* Al₆Re (Cmcm), interstitial rhenium, Re-Al dumbbell on Al's site, oriented about ⟨-112⟩: RPBE + dilute-defect thermodynamics with r2SCAN vibrations (remark: not checked against measurements) lg cd at thermal equilibrium, 400 °C, stoichiometric material, cd per lattice site -18.4, lg cd at thermal equilibrium, 400 °C, +0.2 at.% Al off stoichiometry, cd per lattice site -24.4, lg cd at thermal equilibrium, 400 °C, +0.2 at.% Re off stoichiometry, cd per lattice site -10.3
* amorphous SiO2 with 4.1 OH per nm², C atom (in C2F3O2; bonded to 2 O and C) of the adsorbed product of the step OH* + CF3COOH → O2CCF3* + H2O, coverage 0.69 per nm²: PBEsol ΔSCF on r2SCAN+rVV10 geometries (remark: its lab check passed, but had no case like this; one small patch, and a learned potential made the glass; the surface is metastable, as it has a lower form; the product may have lower forms; less sure, as electrons probably drifted into a level that the hole pulls down) EB(C 1s) (adsorbate-free surface E_vac = 0, calibrated to one experimental line) 295.61 eV